Ga dangling bond (backed by two As and one O) with Ge in place of the Ga near the interface of Al2O3 on cation-terminated In0.5Ga0.5As(001), 0.4 Å into the In0.5Ga0.5As from interface 1, the upper cation-terminated (001) face of In0.5Ga0.5As against Al2O3
functional: HISS
remark: one site in one model; a hybrid's energy for a metal is a doubtful reference; not checked against measurements
passivation reaction energy (negative if exothermic) exchanging atoms with Ge and α-Ga (Fermi level at mid-gap of In0.5Ga0.5As): 0.85 eV